Computed values

| Compound | Symmetry | System | Method | Remark | Result |
|---|---|---|---|---|---|
| wurtzite aluminium nitride | - | gallium on the aluminum site adjacent to a native nitrogen interstitial (Ga_Al–N_i), charge -3, C1 but nearly Cs symmetry, local vibrational mode: the only one found about its light atoms, mainly a stretch of Al-N | HSE06 at r2SCAN's lattice | - | wave number within the harmonic approximation 963 cm-1 |
| amorphous InGaZnO4 with 6.9 OH per nm² | - | band of the bend of OH bonded to Ga and W (the 3rd highest in wavenumber of 3 such; one mode per cell) at the reacting site after the step O-WF5* + H2O → O-WF4(OH)* + HF (earlier: WF6 binds at O-H and loses F as HF), 1.2 nm² cell | GGA-PBEsol | such values missed their lab check in r2SCAN+rVV10; one small patch, and a learned potential made the glass; the product may have lower forms | wave number (harmonic) 501 cm-1 |
| periclase (magnesia) | - | boron on the magnesium site adjacent to fluorine on the oxygen site (B_Mg–F_O), charge +2, Cs symmetry, local vibrational mode: the 3rd highest of 4, mostly of atoms other than the defect's B and F | PBEsol at r2SCAN's lattice | its lab check passed, but had no case like this | wave number within the harmonic approximation 846 cm-1 |
| SiO2(101) (α-cristobalite, 4.9 single silanols/nm²) | - | band of the antisymmetric B-O stretch of OH bonded to B (one mode per cell) at the reacting site before the step B-O-H* + Hf(NMe2)4 → B-O-Hf(NMe2)3* + HNMe2 (earlier: BCl3 binds at O-H and loses Cl as HCl, then H2O replaces the grafted group's Cl with OH, releasing HCl (twice)), 1.6 nm² cell | rev-vdW-DF2 | such values missed their lab check in r2SCAN+rVV10 | wave number (harmonic) 1338 cm-1 |
| CuAu-I ordered InGaAs2 | P-4m2, tetragonal | beryllium on the gallium site adjacent to a missing arsenic atom (Be_Ga–v_As), In and Ga in alternate (001) planes (the real alloy is mostly random), charge +2, Cs symmetry, local vibrational mode: the highest of 3, mainly a stretch of As-Be | HSE06 at r2SCAN's lattice | - | harmonic wavenumber for a supercell of 64 lattice sites with single-k-point sampling 546 cm-1 |
| wurtzite ZnO | P63mc | Li on Zn's site next to Si on Zn's site, charge +1, Cs symmetry, local vibrational mode: the 3rd highest of 8 found about its light atoms | RPBE at r2SCAN's lattice | its lab check passed, but had no case like this; further local modes may be missing | wave number within the harmonic approximation 810 cm-1 |
| wurtzite gallium(III) nitride | - | indium on the gallium site adjacent to lithium on the gallium site (In_Ga–Li_Ga), charge -2, Cs symmetry, local vibrational mode: the 6th highest of 9, mostly of atoms other than the defect's Li, in a phonon gap | r²SCAN | its lab check passed, but had no case like this | wave number within the harmonic approximation 501 cm-1; harmonic wavenumber ν̃ of the ⁶Li-labeled defect (⁶Li replacing ⁷Li) 502 cm-1 |
| silicon (001) (clean, 2x1 reconstruction) | - | band of the bend of SiH bonded to C and two Si (mixed with the C-Si stretch of SiH bonded to C and two Cl; skeletal bend at C bonded to four Si; the higher in wavenumber of 2 such; one mode per cell) at the reacting site after the step SiH2Cl2(g) → SiHCl2* + H* (at the two atoms of one dimer (bare Si and bare C)), 2.4 nm² cell | GGA-PBEsol | the product may have lower forms | wave number (harmonic) 708 cm-1 |